compound	space group	method	bulk modulus [GPa]	experiment
InGeSb	Pnma, no. 62	r²SCAN+rVV10	50	-
Sc₂Mn₃Si	C2, no. 5	DFT (r2SCAN)	75	-
YPt2In	Fm-3m	DFT (r2SCAN)	133	-
LiGaP₄O₁₂	Pbcn, no. 60	r²SCAN+rVV10	44	-
TlZr₃F₁₃	P3̄m1, no. 164	r²SCAN+rVV10	51	-
BaMn4F12	P4/mmm	DFT (r2SCAN)	88	-
Co₃Ni₄Pt	P4/mmm, no. 123	DFT (LDA)	263	-
Th2Mn3Si	R-3m	DFT (r2SCAN)	68	-
TiAl3-type TaPt₃	-	DFT (r2SCAN)	288	-
β-silicon nitride	-	DFT (r2SCAN)	255	bulk modulus 220 GPa (β, ceramic, isotropic polycrystal)
LiInPo2	P-4m2	DFT (r2SCAN)	24	-
CaCu₃Ge₂V₂O₁₂	Pn3̄, no. 201	DFT (r2SCAN)	235	-
Ti2TaO6	C2/m	r²SCAN+U	246	-
FeAsTe	P2₁/c, no. 14	DFT-PBEsol	130	-
BiAlO4	I41md	r²SCAN+rVV10	186	-
half-Heusler MgCuSb	F4̄3m, no. 216	DFT (r2SCAN)	75	-
MgS (magnesium sulfide)	P4̄3m, no. 215	DFT (r2SCAN)	29	MgS (Fm-3m): bulk modulus 78.9 GPa
NbO(PO₄) (niobium oxyphosphate)	Pnma, no. 62	DFT (r2SCAN)	60	-
B₂O₃ (boron oxide)	Cmcm, no. 63	r²SCAN+rVV10	60	B2O3 (amorphous): bulk modulus 12.1 GPa (293 K)
MgCoPt₂	P4/mmm, no. 123	DFT-PBEsol	184	-
CoPd₅Si₂	Pmn2₁, no. 31	DFT (r2SCAN)	163	-
AlGeSe	R-3m	r²SCAN+rVV10	38	-
LuCr₄Si₂	Pnnm, no. 58	DFT (r2SCAN)	93	-
Ba₆In₄NHOF₂₄	P1, no. 1	DFT (r2SCAN)	61	-